DFT results

HfTeSe$_{4}$ (P2/m, monoclinic), 2D sheet, 3 layers thick; DFT-LDA; ionization energy 5.81 eV